Compound  Space group  Case  Method  Result
γ-AlTi  -  Al-site Fe (Fe(Al)), doped with 12.5% iron  PBEsol  D(E) averaged from about 0.4 eV below to about 0.4 eV above EF 0.902 states/eV per atom; spin polarisation near the Fermi level -2.89 %; net spin magnetization integrated over the cell 0.137 μ_B; largest local spin magnetic moment μ_spin 0.438 μ_B
Ru-Rh-Al compound Ru2RhAl3  P4/mmm  neutral Ru vacancy (V(Ru)), 24-atom supercell  optB88-vdW  D(E) averaged from about 0.4 eV below to about 0.4 eV above EF 0.500 states/eV per atom
Y2Ir3Rh  R-3m  Ru substituting for Rh, 1 in 4  LDA  D(E) averaged from about 0.4 eV below to about 0.4 eV above EF 0.795 states/eV per atom
Sn12Ge29As  Cm  -  vdW-DF-cx  D(E) averaged from about 0.4 eV below to about 0.4 eV above EF 0.141 states/eV per atom
face-centered cubic Ir  -  Ge on a lattice site (Ge(Ir)), 1 of 27 replaced  MS1  D(E) averaged from about 0.4 eV below to about 0.4 eV above EF 0.890 states/eV per atom
SrIrZn2  P63/mmc  Li substituting for Zn, 1 in 16  r2SCAN+SOC  D(E) averaged from about 0.4 eV below to about 0.4 eV above EF 0.519 states/eV per atom
Ti-V-Mo-Co compound TiVMoCo  P4mm  Co-site Au (Au(Co)), 1 of 8 replaced  PBEsol  D(E) averaged from about 0.4 eV below to about 0.4 eV above EF 0.988 states/eV per atom
Fe4CoAl2  R-3m  neutral Fe-on-Al antisite, 28-atom cell  r2SCAN  D(E) averaged from about 0.4 eV below to about 0.4 eV above EF 0.632 states/eV per atom; spin polarisation near the Fermi level -41.38 %; net spin magnetization integrated over the cell 46.88 μ_B; largest local spin magnetic moment μ_spin 2.895 μ_B